Simulation summary

| compound | case | functional | calculated band gap [eV] |
|---|---|---|---|
| Bi3AsSe6 | isolated sheet, uniaxial ε = +1.2% along the shortest lattice translation | PBE0@PBE | 1.72 |